Computed values

We ran PBEsol + transition-state theory with r²SCAN vibrations on cubic cobalt monosilicide (P2₁3, cubic) (0.2 at.% Co-rich) (remark: the same calculation in r2SCAN missed its lab check on diffusion in compounds; a lower path may exist) and found that its activation energy for net-transport (not tracer) diffusion of Si at 300 °C is 2.26 eV.
We ran GGA-PBEsol on randomly distributed substitutional Ru on Si sites in cubic ruthenium monosilicide (Pm3̄m, cubic) (c = 2.8/100 per lattice site, or 6% relative to Si sites only) and found that its volumetric mass density is 8.89 g/cm3 and its (V − V_perfect)/V_perfect at equal number of lattice sites (uncertainty ≥ 0.5 pp) is 0.6 %.